Simulation summary

transition-state theory on ωB97M-V//r2SCAN+rVV10 gives (1-ethyl-1,4-cyclohexadiene)(ethylbenzene)ruthenium adsorbed on alpha-cristobalite SiO2(101) with 4.9 surface hydroxyls per nm² present as single silanols (A = 1.63 nm², P = 10 Pa) (remark: not checked against measurements) a lg θ_eq for molecular adsorption at 250 °C, with no reactions considered of -5.4.

transition-state theory on rev-vdW-DF2//r2SCAN+rVV10 gives the reaction [C6H5N]H* + SiH2(NEt2)2 → [C6H5N]SiH2(NEt2)* + HNEt2 (SiH2(NEt2)2 = bis(diethylamino)silane) at a full inhibitor layer of aniline (bound by aniline → C6H6N* + ½ H2; 2.7 per nm²) on bare W(110) slab (A = 1.48 nm², P = 10 Pa) (remark: not checked against measurements; an unconfirmed saddle; the separated products may be too high; with estimated vibrations) a log10 of net reaction events per site per second at 150 °C, disregarding competing reactions of -14.2, a log10 of net reaction events per site per second at 250 °C, disregarding competing reactions of -12.0 and a log10 of net reaction events per site per second at 350 °C, disregarding competing reactions of -10.5.

transition-state theory on optB88-vdW//r2SCAN+rVV10 gives H2O adsorbed on a full inhibitor layer of pivalic acid (bound by tBuCOOH → C5H9O2* + ½ H2; 3.8 per nm²) on bare Ru(0001) slab (A = 1.57 nm², P = 10 Pa) (remark: r2SCAN+rVV10 missed its lab check on layers' densities and losses) a lg θ_eq for molecular adsorption at 250 °C, with no reactions considered of -3.9.

transition-state theory on rev-vdW-DF2//r2SCAN+rVV10 predicts that the reaction Hf(NMe2)4 → C8H23HfN4* + H* (by C-H scission; Hf(NMe2)4 = tetrakis(dimethylamido)hafnium) at a full inhibitor layer of bis(dimethylamino)dimethylsilane (bound by SiMe2(NMe2)2 + H* → SiC4H12N* + C2H7N; 1.9 per nm²) on disordered RuO2 layer on Ru(0001), with 3.8 OH per nm² (a model of ruthenium's native oxide) (1.57 nm² cell, gas at 10 Pa) (remark: not checked against measurements; its electronic state is in doubt; one patch of a glass that a learned potential made; with estimated vibrations) has a log10 of net reaction events per site per second at 150 °C, disregarding competing reactions of -9.5, a log10 of net reaction events per site per second at 250 °C, disregarding competing reactions of -8.7 and a log10 of net reaction events per site per second at 350 °C, disregarding competing reactions of -8.1.

rev-vdW-DF2//r2SCAN+rVV10 predicts that the reaction O-H* + MoCl5 → O-MoCl4* + HCl at a full inhibitor layer of acetic acid (bound by AcOH + OH* → C2H3O2* + H2O; 3.4 per nm²) on W native oxide, modeled as a-WO3 with 4.1 OH/nm² (1.46 nm² surface unit cell) (remark: not checked against measurements; an unconfirmed saddle; may be too low, as electrons probably enter the slab's coarsely sampled conduction band; one patch of a glass that a learned potential made) has a ΔE‡ relative to the separated reactants of 0.85 eV, an energy barrier with respect to the adsorbed state of 1.82 eV and a transition-state energy difference between the inhibited and uninhibited surfaces (inhibited − uninhibited, each at its best site) of 0.95 eV.

r2SCAN+rVV10 gives tricarbonyl(trimethylenemethane)ruthenium adsorbed on a full inhibitor layer of benzoic acid (bound by PhCOOH → C7H5O2* + ½ H2; 5.6 per nm²) on TiN (100), bare (1.78 nm² surface unit cell) a minimum O(molecule)–H(inhibitor) distance of 2.59 angstrom, a z(Ru, precursor) − z(top heavy atom, undisturbed layer) of 3.7 angstrom and a total Bader charge of the adsorbed molecule of -0.01 e.

transition-state theory on r2SCAN+rVV10 gives MoO2Cl2 adsorbed on a full inhibitor layer of pinacolborane (bound by HBpin → BC6H12O2* + ½ H2; 2.6 per nm²), less one molecule per cell, on bare Mo(110) slab (1.54 nm² surface unit cell) (remark: not checked against measurements; with estimated vibrations) an Arrhenius activation energy of molecular desorption at 400 °C of 5.57 eV, a log10 of the frequency factor for molecular desorption in s⁻¹ at 400 °C of 18.2, a log10 of the molecular desorption rate constant in s⁻¹ at 250 °C of -35.5, a log10 of the molecular desorption rate constant in s⁻¹ at 400 °C of -23.5 and a log10 of the molecular desorption rate constant in s⁻¹ at 550 °C of -15.9.

optB88-vdW//r2SCAN+rVV10 gives the reaction O-[C3H9Si]* + Ru(EtCp)2 → O-Ru(EtCp)* + [C3H9Si]EtCp (Ru(EtCp)2 = bis(ethylcyclopentadienyl)ruthenium) at a full inhibitor layer of (dimethylamino)trimethylsilane (bound by SiMe3(NMe2) + H* → SiC3H9* + C2H7N; 3.3 per nm²) on Si0.5Ge0.5(100), with OH on each dimer's Si and H on its Ge, on alternate sides of the row (1.22 nm² cell) (remark: not checked against measurements; from a constrained structure, not a true saddle; one random arrangement of the alloy) a ΔE‡ relative to the separated reactants of 5.72 eV and an energy barrier with respect to the adsorbed state of 6.47 eV.

r2SCAN+rVV10 predicts that the reaction Mo(NtBu)2(NMe2)* + H2 → MoH(NtBu)2* + HNMe2 on O-Mo(NtBu)2(NMe2)* on amorphous Ta2O5 (4.7 OH nm⁻²) formed from (tBuN)2(NMe2)2Mo and O-H* by HNMe2 elimination (1.27 nm² surface unit cell) (remark: one patch of a glass that a learned potential made; the reference surface relaxed to a lower form; the slab has a lower form) has a Bader charge of the reacting Mo atom at the transition state of 2.28 e and a Bader charge of the reacting N atom at the transition state of -1.19 e.

rev-vdW-DF2//r2SCAN+rVV10 predicts that the reaction Ru(cymene)(chd·H)* + H2 → RuH(cymene)(chd·H)* + H* (with that H on an atom that held the fragment) on hydroxylated monoclinic ZrO2(-111), with 4.5 bridging OH per nm², carrying the product of O-H* + Ru(cymene)(chd) → O-Ru(cymene)(chd·H)* (1.33 nm² surface unit cell) (remark: not checked against measurements) has an energy of the adsorbed products relative to the separated reactants of 0.14 eV.

transition-state theory on optB88-vdW//r2SCAN+rVV10 predicts that the reaction Ru(EtCp)(dmpd) → RuC14H20* (in which its Ru-C bond parts; Ru(EtCp)(dmpd) = (2,4-dimethylpentadienyl)(ethylcyclopentadienyl)ruthenium) on amorphous MoO3 with 4.1 OH/nm² (model of the native oxide on Mo) (A = 1.46 nm², P = 10 Pa) (remark: r2SCAN+rVV10 missed its lab check on sticking probabilities; a spin crossing wasn't calculated; an approximate top, which may be no true saddle; its electronic state is in doubt; one patch of a glass that a learned potential made; the path was followed in a higher electronic state; with estimated vibrations) has a log k_b (base 10, backward reaction, s⁻¹) at 250 °C of 5.5.

transition-state theory on r2SCAN+rVV10 predicts that the reaction [C6H6N]* + MoO2Cl2 → Cl* + [C6H6N]MoO2Cl at a full inhibitor layer of aniline (bound by aniline + NH2* → C6H6N* + NH3; 3.8 per nm²) on aminated m-HfO2(001) with 3.8 bridging NH2/nm² and 3.8 bridging OH/nm² (A = 1.06 nm², P = 10 Pa) (remark: not checked against measurements; the slab has a lower form; with estimated vibrations) has an Arrhenius activation energy of the gaseous product's desorption step, 400 °C of 0.98 eV, a log10 A (s⁻¹) for desorption of the gaseous product at 400 °C of 18.8 and a log10 of the rate coefficient for desorption of the gaseous product in s⁻¹ at 400 °C of 11.5.

optB88-vdW//r2SCAN+rVV10 predicts that the reaction MoCl5 → MoCl4* + Cl* at a full inhibitor layer of 3-hexyne (bound by hexyne + H* → C6H11*; 2.8 per nm²), less one molecule per cell, on wz-CoO(0001) with 5.7 bridging OH nm⁻², as a model of the native oxide on cobalt (1.40 nm² surface unit cell) (remark: not checked against measurements; a surface atom is drawn up, over an unknown barrier; this method nearly closes the oxide's gap) has an energy of the adsorbed products relative to the separated reactants of -3.19 eV.

transition-state theory on r2SCAN+rVV10 gives the reaction [C6H6N]* + HfCl4 → Cl* + [C6H6N]HfCl3 at a full inhibitor layer of aniline (bound by aniline → C6H6N* + ½ H2; 3.0 per nm²) on bare Rh(111) slab (A = 0.99 nm², P = 10 Pa) (remark: not checked against measurements; from a constrained structure, not a true saddle; r2SCAN+rVV10's magnetism here may be an artefact; with estimated vibrations) an Arrhenius activation energy of the reaction from the adsorbed state at 250 °C of 0.23 eV, a log10 of the prefactor of the reaction from the adsorbed state in s⁻¹ at 250 °C of 13.1, a common logarithm of the forward reaction rate coefficient (per second, from the adsorbed state) at 250 °C of 10.9, a log k_b (base 10, backward reaction, s⁻¹) at 250 °C of 6.0 and a log10 of the reaction probability per surface collision at 250 °C of -0.5.

transition-state theory on optB88-vdW//r2SCAN+rVV10 gives the reaction SiMe2Cl2 → SiMe2Cl* + Cl* (SiMe2Cl2 = dichlorodimethylsilane) on bare Cu(111) slab (A = 0.88 nm², P = 10 Pa) (remark: r2SCAN+rVV10 missed its lab check on sticking probabilities; the product can fall back, so it assumes a further step that takes 1 s) a log10 of net reaction events per site per second at 150 °C, disregarding competing reactions of -5.6, a log10 of net reaction events per site per second at 250 °C, disregarding competing reactions of -5.8, a log10 of net reaction events per site per second at 350 °C, disregarding competing reactions of -6.8 and a log10 of net reaction events per site per second at 450 °C, disregarding competing reactions of -7.5.

transition-state theory on r2SCAN+rVV10 predicts that the reaction Mo(PhEt)2 → Mo(PhEt)* + PhEt (Mo(PhEt)2 = bis(ethylbenzene)molybdenum) on amorphous Si3N4 with 4.3 F and 4.3 NH per nm² (1.16 nm² cell, gas at 10 Pa) (remark: this method missed its lab check on sticking probabilities; a lower path may exist; a structure isn't fully relaxed; an upper limit; crowded by its periodic images; from a constrained structure, not a true saddle; its edge-sharing tetrahedra may be unusually reactive; one patch of a glass that a learned potential made; the slab has a lower form; with estimated vibrations) has a log10 of net reaction events per site per second at 150 °C, disregarding competing reactions of -16.7, a log10 of net reaction events per site per second at 250 °C, disregarding competing reactions of -14.1, a log10 of net reaction events per site per second at 350 °C, disregarding competing reactions of -12.2 and a log10 of net reaction events per site per second at 450 °C, disregarding competing reactions of -10.9.

transition-state theory on rev-vdW-DF2//r2SCAN+rVV10 predicts that the reaction O-H* + MoF6 → O-MoF5* + HF at a full inhibitor layer of butylphosphonic acid (bound by BuPO3H2 + OH* → PC4H10O3* + H2O; 5.4 per nm²) on amorphous Al2O3 with 7.2 OH/nm² (A = 1.11 nm², P = 10 Pa) (remark: not checked against measurements; from a constrained structure, not a true saddle; one patch of a glass that a learned potential made; the final products' energy is unknown; the reference layer relaxed to a lower form; the slab has a lower form; with estimated vibrations) has a log10 of net reaction events per site per second at 250 °C, disregarding competing reactions of -50.6, a log10 of net reaction events per site per second at 400 °C, disregarding competing reactions of -39.5 and a log10 of net reaction events per site per second at 550 °C, disregarding competing reactions of -32.4.

HSE06-D3(BJ)//r2SCAN+rVV10 predicts that the reaction Ru(dmbd)(CO)3 → Ru(dmbd)(CO)2* + CO (Ru(dmbd)(CO)3 = tricarbonyl(2,3-dimethylbutadiene)ruthenium) on Si(100)-(2×1):NH2,H (one pair per dimer, NH2 confined to one side of the dimer row) (1.18 nm² surface unit cell) (remark: r2SCAN+rVV10 missed its lab check on barriers) has an energy barrier with respect to the adsorbed state of 1.67 eV and a ΔE‡ relative to the separated reactants of 0.99 eV.

r2SCAN+rVV10 predicts that the reaction Ru(tmm)(CO)3 → Ru(tmm)(CO)2* + CO (Ru(tmm)(CO)3 = tricarbonyl(trimethylenemethane)ruthenium) on 4H-SiC(0001), with one H on each top Si atom (0.98 nm² cell) (remark: this method missed its lab check on barriers; on the hexagonally stacked one of this polytype's two terraces) has an energy barrier with respect to the adsorbed state of 1.95 eV and a ΔE‡ relative to the separated reactants of 1.61 eV.

optB88-vdW//r2SCAN+rVV10 predicts that the reaction HfCl4 → HfCl3* + Cl* at a full inhibitor layer of (dimethylamino)trimethylsilane (bound by SiMe3(NMe2) + H* → SiC3H9* + C2H7N; 2.8 per nm²), less one molecule per cell, on ZnO(0001) (wurtzite, hydroxylated, bridging OH 5.6/nm²) (1.44 nm² surface unit cell) (remark: not checked against measurements; the polar slab has an unscreened field) has a ΔE‡ relative to the separated reactants of -2.96 eV, an energy barrier with respect to the adsorbed state of 0.48 eV and an energy of the adsorbed products relative to the separated reactants of -3.08 eV.